According to PBE0-D3(BJ)/SMD//B3LYP-D4, the NH$_{3}$-promoted aqueous-phase hydrolysis of the Sn-O linkage in the Sn(OH)$_{3}$-OSn(OH)$_{3}$ cluster representing SnO$_{2}$ (3 extra explicit H2O, [etchant] = 1 M, hydrolysis pathway) (remark: this method missed its lab check; includes the metal's uptake of water; the metal may hold too few waters; forms with a further bridge, which can be much lower, were left out) has a free energy of the pre-reaction complex with respect to the isolated reactants at 25 °C of -108.9 kJ mol⁻¹, a Gibbs energy of the activated complex for tin–oxygen bond rupture minus that of the isolated reactants at 25 °C of -64.2 kJ mol⁻¹ and a relative Gibbs energy of the post-reaction complex (25 °C, separated reactants as zero) of -71.2 kJ mol⁻¹.
According to ωB97M-V/C-PCM//B3LYP-D4, the scission by aqueous HF$_{2}$⁻ of the Ti–N bond in a Ti(OH)$_{3}$-NH$_{2}$ cluster modeling the oxidized surface of titanium nitride (with 3 extra explicit water molecules and 1 M etchant, route where the new group first attaches to the metal) (remark: this method missed its lab check; includes the metal's uptake of water; the metal may hold too few waters) has a free energy of the pre-reaction complex with respect to the isolated reactants at 25 °C of -10.1 kJ mol⁻¹, a Gibbs free energy of the first intermediate (bond intact, new non-water ligand on the metal) relative to the separated reactants at 25 °C of -46.7 kJ mol⁻¹ and a Gibbs energy of the Ti–F bond-forming transition state (TS2) at 25 °C measured from the reactants at infinite separation of -25.0 kJ mol⁻¹.
At the r2SCAN-D4/SMD//B3LYP-D4 level, the cleavage of the Ti–O bond by HBr in water for the Ti(OH)$_{3}$-OTi(OH)$_{3}$ cluster model of TiO$_{2}$ (pathway with the new ligand coordinating to the metal first, 3 additional explicit waters, preformed etchant complex at 1 mol/L) (remark: this method missed its lab check; includes the metal's uptake of water; the metal may hold too few waters; forms with a further bridge, which can be much lower, were left out) shows a free energy of the pre-reaction complex with respect to the isolated reactants at 25 °C of -31.4 kJ mol⁻¹, a ΔG‡(TS1) vs. separated reactants (Ti–Br formation, 25 °C) of 12.0 kJ mol⁻¹, a ΔG(separated reactants → intermediate) at 25 °C, with the bond still intact and a new ligand other than water on the metal of 13.1 kJ mol⁻¹ and a relative Gibbs energy of the post-reaction complex (25 °C, separated reactants as zero) of 17.5 kJ mol⁻¹.
At the r2SCAN-D4/SMD//B3LYP-D4 level, the cleavage of the In–N bond by H$_{3}$PO$_{4}$ in water for the In(OH)$_{2}$(H$_{2}$O)-NH$_{2}$ cluster model of InN (with 3 extra explicit water molecules and 1 M etchant, route where the new group first attaches to the metal) (remark: this method missed its lab check; includes the metal's uptake of water; the metal may hold too few waters) shows a free energy of the pre-reaction complex with respect to the isolated reactants at 25 °C of -71.8 kJ mol⁻¹, a Gibbs free energy of the first intermediate (bond intact, new non-water ligand on the metal) relative to the separated reactants at 25 °C of -85.5 kJ mol⁻¹, a Gibbs energy of the In–O bond-forming transition state (TS2) at 25 °C measured from the reactants at infinite separation of -60.8 kJ mol⁻¹, a ΔG of the second intermediate vs. separated reactants (bond intact, new ligand other than H2O on the metal, 25 °C) of -77.3 kJ mol⁻¹ and a relative Gibbs energy of TS3 (In-N scission, 25 °C, separated reactants = 0) of -30.1 kJ mol⁻¹.
According to PBE0-D3(BJ)/SMD//B3LYP-D4, aqueous Si–H bond cleavage in SiF$_{3}$-H by H2O with the assistance of H$_{3}$PO$_{4}$ (explicit solvation by 3 further H2O, 1 mol dm⁻³ etchant, by an associative mechanism) (remark: this method missed its lab check) has a free energy of the pre-reaction complex with respect to the isolated reactants at 25 °C of 30.1 kJ mol⁻¹, a free energy of TS1 (Si–O formation with H transfer) relative to the isolated reactants at 25 °C of 59.4 kJ mol⁻¹, a free energy ΔG of the reaction intermediate referenced to infinitely separated reactants (adduct, 25 °C) of 9.3 kJ mol⁻¹, a relative Gibbs energy of TS2 (Si-H cleavage and H transfer, 25 °C, separated reactants = 0) of 63.9 kJ mol⁻¹ and a relative Gibbs energy of the post-reaction complex (25 °C, separated reactants as zero) of -56.4 kJ mol⁻¹.
According to ωB97M-V/C-PCM//B3LYP-D4, the NH$_{3}$-promoted aqueous-phase hydrolysis of the Si-O linkage in the Si(OH)F$_{2}$-OSi(OH)$_{3}$ cluster representing SiO$_{2}$ (explicit solvation by 3 further H2O, 1 mol dm⁻³ etchant, by an associative mechanism) (remark: this method missed its lab check) has a free energy of the pre-reaction complex with respect to the isolated reactants at 25 °C of -12.8 kJ mol⁻¹, a free energy of TS1 (Si–O formation with H transfer) relative to the isolated reactants at 25 °C of 16.7 kJ mol⁻¹, a free energy ΔG of the reaction intermediate referenced to infinitely separated reactants (adduct, 25 °C) of -28.3 kJ mol⁻¹, a Gibbs energy of the Si–O cleavage transition state (TS2) at 25 °C measured from the reactants at infinite separation of 26.4 kJ mol⁻¹ and a relative Gibbs energy of the post-reaction complex (25 °C, separated reactants as zero) of 2.8 kJ mol⁻¹.
At the PBE0-D3(BJ)/SMD//B3LYP-D4 level, Si–N bond rupture upon H$_{3}$PO$_{4}$ attack on the silicon nitride model compound SiF$_{3}$-NHSi(NH$_{2}$)$_{3}$ in aqueous media (explicit solvation by 3 further H2O, 1 mol dm⁻³ etchant, by an associative mechanism) (remark: this method missed its lab check) shows a free energy of the pre-reaction complex with respect to the isolated reactants at 25 °C of -13.3 kJ mol⁻¹, a ΔG‡(TS1) vs. separated reactants (Si–O formation, 25 °C) of 4.0 kJ mol⁻¹, a ΔG(INT1, adduct) at 25 °C relative to separated reactants of -41.3 kJ mol⁻¹, a G$_{rel}$ of the 2nd TS (2 H transfers, T = 25 °C, zero at isolated reactants) of -7.7 kJ mol⁻¹, a G$_{rel}$ of intermediate 2 (adduct, 25 °C, reference: reactants at infinite separation) of -36.0 kJ mol⁻¹ and a relative Gibbs energy of TS3 (Si-N scission, 25 °C, separated reactants = 0) of -21.0 kJ mol⁻¹.
According to PBE0-D3(BJ)/SMD//B3LYP-D4, the aqueous cleavage of the Zr-O bond of Zr(OH)3-OZr(OH)3 (a cluster model of ZrO2) by acetic acid (3 further explicit waters, etchant at 1 mol/L, a path on which the metal first binds the new group) (remark: this method missed its lab check; includes the metal's uptake of water; the metal may hold too few waters; forms with a further bridge, which can be much lower, were left out) has a free energy of the pre-reaction complex with respect to the isolated reactants at 25 °C of -51.1 kJ mol⁻¹, a free energy of TS1 (Zr–O formation with H transfer) relative to the isolated reactants at 25 °C of -36.0 kJ mol⁻¹, a Gibbs free energy of the first intermediate (bond intact, new non-water ligand on the metal) relative to the separated reactants at 25 °C of -89.6 kJ mol⁻¹, a ΔG of the second intermediate vs. separated reactants (bond intact, new ligand other than H2O on the metal, 25 °C) of -56.9 kJ mol⁻¹, a relative Gibbs energy of TS3 (Zr-O scission, 25 °C, separated reactants = 0) of -47.2 kJ mol⁻¹ and a relative Gibbs energy of the post-reaction complex (25 °C, separated reactants as zero) of -51.5 kJ mol⁻¹.
At the ωB97M-V/C-PCM//B3LYP-D4 level, the aqueous oxidation of the Si-Si bond of SiF3-SiH2PH2 (a cluster model of phosphorus-doped silicon) by peracetic acid (3 extra explicit H2O, [etchant] = 1 M, multistep oxidation pathway) (remark: this method missed its lab check) shows a free energy of the pre-reaction complex with respect to the isolated reactants at 25 °C of 28.4 kJ mol⁻¹, a free energy of TS1 (Si–O formation with H transfer) relative to the isolated reactants at 25 °C of 41.9 kJ mol⁻¹, a free energy ΔG of the reaction intermediate referenced to infinitely separated reactants (adduct, 25 °C) of 38.2 kJ mol⁻¹, a free energy of the second TS referenced to infinitely separated reactants (2 Si–O bonds form, Si–Si and O–O break) at 25 °C of 69.1 kJ mol⁻¹ and a relative Gibbs energy of the post-reaction complex (25 °C, separated reactants as zero) of -504.6 kJ mol⁻¹.
At the ωB97M-V/SMD//B3LYP-D4 level, the breaking of the Si-O bond of SiF$_{2}$-O by H$_{3}$PO$_{4}$ under aqueous conditions in strained SiO$_{2}$ modeled as the cyclic cluster SiF$_{2}$O(SiH$_{2}$O) (explicit solvation by 3 further H2O, 1 mol dm⁻³ etchant, by an associative mechanism) (remark: this method missed its lab check) shows a free energy of the pre-reaction complex with respect to the isolated reactants at 25 °C of 22.3 kJ mol⁻¹, a ΔG(INT1, adduct) at 25 °C relative to separated reactants of -9.4 kJ mol⁻¹, a G$_{rel}$ of the 2nd TS (2 H transfers, T = 25 °C, zero at isolated reactants) of -3.4 kJ mol⁻¹, a G$_{rel}$ of intermediate 2 (adduct, 25 °C, reference: reactants at infinite separation) of -25.2 kJ mol⁻¹, a G$_{rel}$ of TS3 (Si–O formation + H transfer, 25 °C, zero at isolated reactants) of 17.1 kJ mol⁻¹ and a Gibbs energy of the third reaction intermediate (adduct) minus the summed Gibbs energies of the individual reactants at 25 °C of -17.0 kJ mol⁻¹.
According to LC-ωPBE-D3(BJ)/SMD//B3LYP-D4, the scission by aqueous OH⁻ of the Ta–N bond in a TaO(OH)$_{2}$-NHTaO(OH)$_{2}$ cluster modeling the oxidized surface of tantalum nitride (3 extra explicit H2O, [etchant] = 1 M, hydrolysis pathway) (remark: this method missed its lab check; includes the metal's uptake of water; the metal may hold too few waters; forms with a further bridge, which can be much lower, were left out) has a free energy of the pre-reaction complex with respect to the isolated reactants at 25 °C of -178.4 kJ mol⁻¹, a Gibbs energy of the activated complex for tantalum–nitrogen bond rupture minus that of the isolated reactants at 25 °C of -133.1 kJ mol⁻¹ and a relative Gibbs energy of the post-reaction complex (25 °C, separated reactants as zero) of -211.6 kJ mol⁻¹.
According to ωB97M-V/SMD//B3LYP-D4, the aqueous cleavage of the Si-O bond of Si(OH)2F-OSi(OH)3 (a cluster model of SiO2) by F⁻ (2 further explicit waters, etchant at 1 mol/L, associative path) (remark: this method missed its lab check) has a free energy of the pre-reaction complex with respect to the isolated reactants at 25 °C of -20.6 kJ mol⁻¹, a ΔG‡(TS1) vs. separated reactants (Si–F formation, 25 °C) of -5.4 kJ mol⁻¹, a free energy ΔG of the reaction intermediate referenced to infinitely separated reactants (adduct, 25 °C) of -27.0 kJ mol⁻¹, a Gibbs energy of the Si–O cleavage transition state (TS2) at 25 °C measured from the reactants at infinite separation of 36.0 kJ mol⁻¹ and a relative Gibbs energy of the post-reaction complex (25 °C, separated reactants as zero) of -19.3 kJ mol⁻¹.
At the r2SCAN-D4/SMD//B3LYP-D4 level, water-induced Si–Si bond scission in the SiH(SiH$_{3}$)$_{2}$-SiH$_{3}$ cluster model of silicon in aqueous solution (no added explicit waters, c(etchant) = 1 mol dm⁻³, adduct-free direct pathway) (remark: this method missed its lab check) shows a free energy of the pre-reaction complex with respect to the isolated reactants at 25 °C of 9.4 kJ mol⁻¹, a Gibbs free energy of the TS relative to separated reactants, Si-O formation with Si-Si cleavage and H transfer, at 25 °C of 179.9 kJ mol⁻¹ and a relative Gibbs energy of the post-reaction complex (25 °C, separated reactants as zero) of -25.6 kJ mol⁻¹.
At the LC-ωPBE-D3(BJ)/SMD//B3LYP-D4 level, the aqueous-phase hydrolysis of the W-O linkage by H$_{3}$O⁺ in the WO$_{2}$(OH)-OWO$_{2}$OH cluster representing WO$_{3}$ (4 extra explicit H2O, [etchant] = 1 M, hydrolysis pathway) (remark: this method missed its lab check; includes the metal's uptake of water; the metal may hold too few waters; forms with a further bridge, which can be much lower, were left out) shows a free energy of the pre-reaction complex with respect to the isolated reactants at 25 °C of -35.1 kJ mol⁻¹ and a relative Gibbs energy of the post-reaction complex (25 °C, separated reactants as zero) of -9.9 kJ mol⁻¹.
At the ωB97M-V/C-PCM//B3LYP-D4 level, the aqueous oxidation of the Ge-Ge bond of GeH2(GeH3)-GeH3 (a cluster model of germanium) by HO2⁻ (2 further explicit waters, etchant at 1 mol/L, one-step oxidation) (remark: this method missed its lab check) shows a free energy of the pre-reaction complex with respect to the isolated reactants at 25 °C of 40.0 kJ mol⁻¹, a TS free energy vs. isolated reactants (2 new Ge-O bonds, Ge-Ge and O-O cleaved, H transfer) at 25 °C of 110.7 kJ mol⁻¹ and a relative Gibbs energy of the post-reaction complex (25 °C, separated reactants as zero) of -317.0 kJ mol⁻¹.
At the ωB97M-V/C-PCM//B3LYP-D4 level, the aqueous cleavage of the Si-O bond of Si(OH)-O at a corner of the cube Si8O12, whose other corners bear H (a cluster model of SiO2) by HF2⁻ (explicit solvation by 3 further H2O, 1 mol dm⁻³ etchant, by an associative mechanism) (remark: this method missed its lab check) shows a free energy of the pre-reaction complex with respect to the isolated reactants at 25 °C of 16.5 kJ mol⁻¹, a ΔG‡(TS1) vs. separated reactants (Si–F formation, 25 °C) of 54.3 kJ mol⁻¹, a free energy ΔG of the reaction intermediate referenced to infinitely separated reactants (adduct, 25 °C) of 40.4 kJ mol⁻¹, a Gibbs free energy of TS2 (Si–O bond cleavage with H transfer) relative to the separated reactants at 25 °C of 54.9 kJ mol⁻¹ and a relative Gibbs energy of the post-reaction complex (25 °C, separated reactants as zero) of 15.7 kJ mol⁻¹.
At the r2SCAN-D4/SMD//B3LYP-D4 level, the aqueous cleavage of the Si-O bond of Si(OSiH3)2(OH)-OSiH3 (a cluster model of SiO2) by HF (3 further explicit waters, etchant at 1 mol/L, associative path) (remark: this method missed its lab check) shows a free energy of the pre-reaction complex with respect to the isolated reactants at 25 °C of 17.3 kJ mol⁻¹.
At the r2SCAN-D4/SMD//B3LYP-D4 level, the cleavage of the Ga–P bond by H$_{3}$PO$_{4}$ in water for the Ga(OH)$_{2}$(H$_{2}$O)-PH$_{2}$ cluster model of GaP (with 4 extra explicit water molecules and 1 M etchant, route where the new group first attaches to the metal) (remark: this method missed its lab check; includes the metal's uptake of water; the metal may hold too few waters) shows a free energy of the pre-reaction complex with respect to the isolated reactants at 25 °C of -35.6 kJ mol⁻¹, a ΔG‡(TS1) vs. separated reactants (Ga–O formation, 25 °C) of -4.6 kJ mol⁻¹, a Gibbs free energy of the first intermediate (bond intact, new non-water ligand on the metal) relative to the separated reactants at 25 °C of -45.4 kJ mol⁻¹, a free energy of the hydrogen-transfer transition state TS2 with respect to the isolated reactants at 25 °C of 6.6 kJ mol⁻¹, a ΔG of the second intermediate vs. separated reactants (bond intact, new ligand other than H2O on the metal, 25 °C) of -18.1 kJ mol⁻¹ and a relative Gibbs energy of the post-reaction complex (25 °C, separated reactants as zero) of -40.0 kJ mol⁻¹.
At the r2SCAN-D4/SMD//B3LYP-D4 level, the aqueous oxidation of the Si-Si bond of SiHF-Si on an edge of a ten-atom cage cut from silicon and capped with H, as on a (100) face (a cluster model of silicon) by H2O2 with HCl (3 further explicit waters, etchant at 1 mol/L, its parts already together, one-step oxidation) (remark: this method missed its lab check) shows a free energy of the pre-reaction complex with respect to the isolated reactants at 25 °C of 29.2 kJ mol⁻¹, a relative Gibbs energy of the TS referenced to separated reactants (3 Si-O bonds formed, Si-Si bond broken, O-O bond broken, 2 H transferred, 25 °C) of 55.5 kJ mol⁻¹ and a relative Gibbs energy of the post-reaction complex (25 °C, separated reactants as zero) of -470.7 kJ mol⁻¹.
At the ωB97M-V/SMD//B3LYP-D4 level, the aqueous cleavage of the Si-O bond of Si(CH=CH2)(CH3)2-OSiH3 (a cluster model of a silylated oxide or low-k film) by H3PO4 (3 additional explicit water molecules, 1 M etchant, direct pathway without adduct formation) (remark: this method missed its lab check) shows a free energy of the pre-reaction complex with respect to the isolated reactants at 25 °C of 27.2 kJ mol⁻¹, a Gibbs energy at 25 °C of the activated complex (forming Si···O, breaking Si···O, transfer of 3 H) minus that of the isolated reactants of 96.6 kJ mol⁻¹ and a relative Gibbs energy of the post-reaction complex (25 °C, separated reactants as zero) of 17.3 kJ mol⁻¹.
According to r2SCAN-D4/SMD//B3LYP-D4, the aqueous cleavage of the Sc-N bond of ScF2(H2O)-NHSc(OH)2(H2O) (a cluster model of ScN) by HF (3 further explicit waters, etchant at 1 mol/L, a path on which the metal first binds the new group) (remark: this method missed its lab check; includes the metal's uptake of water; the metal may hold too few waters; forms with a further bridge, which can be much lower, were left out) has a free energy of the pre-reaction complex with respect to the isolated reactants at 25 °C of -96.2 kJ mol⁻¹, a ΔG‡(TS1) vs. separated reactants (Sc–F formation, 25 °C) of -76.6 kJ mol⁻¹, a ΔG(separated reactants → intermediate) at 25 °C, with the bond still intact and a new ligand other than water on the metal of -123.9 kJ mol⁻¹, a Gibbs free energy of TS2 (Sc–N bond cleavage with H transfer) relative to the separated reactants at 25 °C of -82.0 kJ mol⁻¹ and a relative Gibbs energy of the post-reaction complex (25 °C, separated reactants as zero) of -185.3 kJ mol⁻¹.
According to r2SCAN-D4/SMD//B3LYP-D4, the Sn-O bond-breaking step in wet etching of a tin-oxo resist by aqueous H$_{3}$PO$_{4}$ (cluster model Sn(CH$_{3}$)(OH)$_{2}$-OSn(OH)$_{2}$CH$_{3}$) (with 3 extra explicit water molecules and 1 M etchant, route where the new group first attaches to the metal) (remark: this method missed its lab check; includes the metal's uptake of water; the metal may hold too few waters; forms with a further bridge, which can be much lower, were left out) has a free energy of the pre-reaction complex with respect to the isolated reactants at 25 °C of -56.0 kJ mol⁻¹, a ΔG‡(TS1) vs. separated reactants (Sn–O formation, 25 °C) of -30.3 kJ mol⁻¹, a ΔG(separated reactants → intermediate) at 25 °C, with the bond still intact and a new ligand other than water on the metal of -63.3 kJ mol⁻¹ and a relative Gibbs energy of the post-reaction complex (25 °C, separated reactants as zero) of -53.4 kJ mol⁻¹.
According to r2SCAN-D4/SMD//B3LYP-D4, the wet-etch step in which aqueous HF$_{2}$⁻ breaks the Ta-O bond of the Ta$_{2}$O$_{5}$ cluster model TaO(OH)$_{2}$-OTaO(OH)$_{2}$ (with 2 extra explicit water molecules and 1 M etchant, route where the new group first attaches to the metal) (remark: this method missed its lab check; includes the metal's uptake of water; the metal may hold too few waters; forms with a further bridge, which can be much lower, were left out) has a free energy of the pre-reaction complex with respect to the isolated reactants at 25 °C of -51.5 kJ mol⁻¹, a Gibbs free energy of the first intermediate (bond intact, new non-water ligand on the metal) relative to the separated reactants at 25 °C of -103.8 kJ mol⁻¹, a Gibbs energy of the Ta–F bond-forming transition state (TS2) at 25 °C measured from the reactants at infinite separation of -94.0 kJ mol⁻¹, a ΔG of the second intermediate vs. separated reactants (bond intact, new ligand other than H2O on the metal, 25 °C) of -148.3 kJ mol⁻¹, a relative Gibbs energy of TS3 (Ta-O scission, 25 °C, separated reactants = 0) of -81.3 kJ mol⁻¹ and a relative Gibbs energy of the post-reaction complex (25 °C, separated reactants as zero) of -106.3 kJ mol⁻¹.
At the ωB97M-V/C-PCM//B3LYP-D4 level, the aqueous reaction Si(NH$_{2}$)$_{2}$(OH)-NHSiH$_{3}$ + HF$_{2}$⁻ (Si–N scission, SiN_x cluster model) (etchant 1 mol dm⁻³, 1 additional explicit solvent water, associative mechanism) (remark: this method missed its lab check; with so few waters the separated reactants lie too high, so the etchant seems too reactive) shows a free energy of the pre-reaction complex with respect to the isolated reactants at 25 °C of 18.7 kJ mol⁻¹, a ΔG‡(TS1) vs. separated reactants (Si–F formation, 25 °C) of 61.3 kJ mol⁻¹, a ΔG(INT1, adduct) at 25 °C relative to separated reactants of -5.9 kJ mol⁻¹, a free energy of the hydrogen-transfer transition state TS2 with respect to the isolated reactants at 25 °C of 67.7 kJ mol⁻¹, a G$_{rel}$ of intermediate 2 (adduct, 25 °C, reference: reactants at infinite separation) of 68.1 kJ mol⁻¹ and a G$_{rel}$ of the 3rd TS (H transfer, T = 25 °C, zero at separated reactants) of 69.0 kJ mol⁻¹.